First-principles data

Q: What does PET-OMAD-S+D3(BJ) (machine-learned potential) give for a 2D form of BiSb$_{3}$Se$_{2}$Te$_{4}$ (Pm) (1 layer)?
A: The energy of cleavage is 0.7 J/m^2.

Task: estimate the PET-OMat-S (machine-learned potential) result for Ca$_{2}$Si$_{2}$As$_{2}$PBr$_{3}$ (Cm).
Answer: ΔH$_{f}$ -0.7 eV per atom